DFT results

With r2SCAN on r2SCAN+rVV10 geometries, we obtain for a surface Al atom (bonded to 6 O; 3.1 Å below the surface's top heavy atom; one of 10 alike) of OH-terminated α-Al2O3(1-102) with terminal and bridging OH densities of 4.1 and 4.1 nm⁻², respectively a net Bader charge of the aluminum atom in the ground state of 2.51 e, a Bader atomic charge q(Al) in the core-hole final state, hole charge counted of 2.95 e and a difference between the highest and lowest initial-state Al 2p3/2 shifts of like atoms of 0.27 eV.

Calculations on the gas-phase reaction Zn(nPr)Cl → ZnHCl + propene with r2SCAN-D4//PBE0-D3(BJ) (remark: not checked against measurements) yield a HTS − H_reactants at 298 K, single step of 191.3 kJ mol⁻¹.

With r2SCAN-D4//ωB97X-D3(BJ), we obtain for the gas-phase ion-pair formation e⁻ + GaH2(NEtMe) → GaH2⁻ + NEtMe⁺ (rearranged) + e⁻ (remark: not checked against measurements) a 0 K thermochemical limit for the reaction of 7.45 eV.

With LAK on r2SCAN geometries, we obtain for an O atom (bonded to 2 Ga and 1 Zn; 2.95 Å from the defect) at an O vacancy (charge +2; the missing O was bonded to 1 Ga and 2 Zn; nearest metals Zn at 2.4 Å, Zn at 2.5 Å, Ga at 3.0 Å, Zn at 3.6 Å and Zn at 3.6 Å) in amorphous oxide with a metal composition of In:Ga:Zn = 1:1:2 (remark: such values missed their lab check; a learned potential made the glass) a ¹⁷O QCC (C_Q) of 3.70 MHz.

Calculations on the reaction O-H* + (O)2Hf(NEtMe)2* → (O)3Hf(NEtMe)* + HNEtMe (later ligand exchange; following O-H* + Hf(NEtMe)4 → O-Hf(NEtMe)3* + HNEtMe and then O-H* + O-Hf(NEtMe)3* → (O)2Hf(NEtMe)2* + HNEtMe; the grafted Hf is bonded to three O of the surface) on hydroxylated monoclinic HfO2(-111) with 2.3×10¹⁴ cm⁻² terminal and 2.3×10¹⁴ cm⁻² bridging OH groups (1.31 nm² slab cell) with ωB97M-V//r2SCAN+rVV10 (remark: r2SCAN+rVV10 missed its lab check on barriers; a lower path may exist) yield a barrier height of 1.32 eV, a reverse activation energy from the adsorbed products of 0.57 eV and an overall reaction barrier, maximum energy rise from any state to a subsequent state, including product desorption of 2.65 eV.

Calculations on H interstitial in amorphous In-Ga-Zn-O (In:Ga:Zn = 1:1:4) with DFT (r2SCAN) (remark: a learned potential made the glass; not checked against measurements) yield a standard deviation among sites of the lowest single-hop oxygen-to-oxygen proton hopping barrier, charge state +1 of 0.25 eV.

With ωB97X-D3(BJ), we obtain for gaseous MoF6 (name: molybdenum hexafluoride) a Mo partial atomic charge (Hirshfeld) of 1.15 e and a Hirshfeld charge per F atom of -0.19 e.

Calculations on SiH3(NiPr2) adsorbed on bare MgO(100) (coverage 0.71 per nm², intact) with r2SCAN+rVV10 yield a slab deformation energy of 0.46 eV, an adsorbate preparation energy of 2.21 eV, an adsorbate-surface interaction energy E_int at the adsorbed geometry of -3.75 eV and a non-local van der Waals contribution to the adsorption energy of -0.51 eV.

With HISS, we obtain for substitutional aluminum (Al_C) in cubic carbon [Fd-3m] (total magnetization (μB): 2 for q = +1, 1 for q = 0) (remark: such values missed their lab check) a 0 K emission peak width (FWHM) for capture of a CBM electron by the +1 charge state of 0.48 eV.

With rev-vdW-DF2//r2SCAN+rVV10, we obtain for HfCl4 adsorbed on a full inhibitor layer of aniline (bound by aniline + OH* → C6H6N* + H2O; 2.3 per nm²), less one molecule per cell, on hydroxylated monoclinic ZrO2(-111) with 4.5 bridging OH nm⁻² (lateral cell area: 1.33 nm²) (remark: not checked against measurements; includes a rearrangement of the surface) a molecular adsorption energy (negative if bound) of -2.44 eV.

Calculations on Au single atom + 2 V_Se (adjacent, both top layer) in free-standing 1H-WSe2 monolayer (at its adsorption site for approach from above, sheet supercell of 79 atoms) with r2SCAN+rVV10 yield a highest occupied eigenvalue aligned to the electrostatic vacuum potential on the atom's side of -4.54 eV and a lowest unoccupied molecular orbital (LUMO) energy with respect to the vacuum on the atom's side of the sheet of -4.19 eV.

Calculations on the gas-phase reaction TiCp2Cl2 → TiCpCl2 + Cp with PBE0-D3(BJ) (remark: not checked against measurements) yield a bond-breaking enthalpy at 298 K of 222.1 kJ mol⁻¹ and a ΔS(298 K, 1 bar) for the reaction of 230 J/(mol K).

With ωB97M-V//ωB97X-D3(BJ), we obtain for the gas-phase dissociation Hf(OMe)4(NCMe)⁻ → Hf(OMe)3(NCMe) + OCH3⁻ (NCMe: acetonitrile) (remark: not checked against measurements) a D(0 K) of 3.10 eV.

With optB88-vdW//rev-vdW-DF2, we obtain for breakdown of CCCCC already adsorbed on molybdenum (321) into CCC* and C2* (remark: the same calculation in rev-vdW-DF2 missed its lab check) an activation energy (Ea) relative to the adsorbed reactant state of 0.58 eV.

With PBE0-D3(BJ)//ωB97X-D3(BJ), we obtain for the appearance of O⁺ from gaseous ReO2 under electron impact (co-products: ReO + 2 e⁻) (remark: not checked against measurements; a ground state's spin is unsure; lacks the spin-orbit correction) a 0 K thermochemical limit for the reaction of 20.69 eV.

Calculations on Si–Si bond rupture in aqueous medium with HF as the etching species (silicon represented by the cluster Si(SiH3)2(OH)–SiH3) (3 additional explicit water molecules, 1 M etchant, associative mechanism) with ωB97M-V/SMD//B3LYP-D4 (remark: this method missed its lab check; the change with temperature is unreliable) yield a Gibbs free energy of activation ΔG‡ at 80 °C for the greatest climb from the reactants or any previously reached minimum of 102.7 kJ mol⁻¹ and a log10 of the reaction rate per bond in 1/s from the Eyring equation at 80 °C with 1 M etchant of -2.3.

Calculations on the aqueous cleavage of the Ge-Si bond of GeH2(SiH3)-SiH3 (a cluster model of SiGe) by NH3 (3 further explicit waters, etchant at 1 mol/L, direct path with no adduct) with PBE0-D3(BJ)/SMD//B3LYP-D4 (remark: this method missed its lab check; no saddle was found, so a constrained structure stands in for it) yield a Gibbs free energy change from the isolated reactants to the first transition state, where the germanium–nitrogen bond forms and the germanium–silicon bond breaks, at 25 °C of 168.1 kJ mol⁻¹.

With r2SCAN+rVV10, we obtain for adsorbed B2H6 on clean AlN(10-10) (molecular adsorbate, areal density 1.08 nm⁻²) (remark: at best metastable, as a reacted form is lower in r2SCAN+rVV10) a total Bader charge summed over the adsorbate atoms, net of nuclear charge of -0.15 e and a vacuum-level change caused by the adsorbate of -0.55 eV.

With hybrid DFT (HSE06), we obtain for a Ga dangling bond (backed by three N) with added O near the interface of SiO2 on the polar faces of GaN (Ga-face GaN(0001)/SiO2, interface no. 1, 0.6 Å on the GaN side) (remark: one site in one model; the site was built around H, so may be tight; a lower structure may be missing; the passivant also bonds to other atoms; a nearby site is lower; a lower state of another sort isn't counted; not checked against measurements) a binding energy Eb referenced to an isolated O atom, positive for a bound state, with the defect charge unchanged at +1 of 2.11 eV and an oxygen binding energy referenced to the free atom (Fermi energy at the GaN valence-band maximum, positive if favourable) of 2.11 eV.

With DFT (r2SCAN), we obtain for Dy-doped polar orthorhombic HfO2 (Pca2₁) with Dy on 12.5% of cation sites and charge-compensating vacancies on 3.12% of O sites (stress-free, Hf28Dy4O62 SQS supercell, one configuration) an orientationally averaged static dielectric constant, clamped cell of 22.3, a clamped static relative permittivity along a (long axis) of 19.4, a b-axis static k value at fixed strain of 22.9 and a static relative permittivity εr along the polar c-axis at constant strain of 24.5.

With DFT (r2SCAN), we obtain for H interstitial in an amorphous Ga-Zn mixed oxide (Ga:Zn = 1:5 by moles of metal) (remark: a learned potential made the glass; not checked against measurements; the RPA puts such levels lower in energy; some of its traps are shallow in r2SCAN, and may ionise in a larger cell) a site-to-site standard deviation of the +1/-1 thermodynamic transition level of 0.18 eV and a standard deviation over sites of the transition level ε(+1/-1), including any exothermic hop at each charge of 0.19 eV.

With ωB97M-V/SMD//B3LYP-D4 with no outer waters and a literature proton hydration energy, we obtain for the conversion of aqueous [Hg(NH3)(H2O)5]²⁺ to [Hg(NH3)(OH)(H2O)2]⁺ and H⁺ accompanied by loss of 2 H2O molecules (remark: this method missed its lab check; the method's mean absolute error on like measurements is 4.1 log units) an acidity constant pK_a at 25 °C of -4.1 and a standard molar Gibbs energy of reaction at 25 °C of -23.2 kJ mol⁻¹.

Calculations on regular Si–Si bond near the Si(001)/Si4O5N2 interface (0.1 Å into the amorphous Si4O5N2 from interface 2, total charge 0, reaction: Si-Si + HF → Si-F + H-Si) with HISS (remark: one path at one site in one model; not checked against measurements) yield an Ea,rev of 1.30 eV.

With PBE0-D3(BJ)/SMD//B3LYP-D4, we obtain for the aqueous Si(OSiH3)3-OSiH3 + HF reaction (Si–O cleavage, SiO2 cluster model) (3 additional explicit water molecules, 1 M etchant, associative mechanism) (remark: this method missed its lab check; the change with temperature is unreliable) a log10 of the reaction rate per bond in 1/s from the Eyring equation at 80 °C with 1 M etchant of 0.4.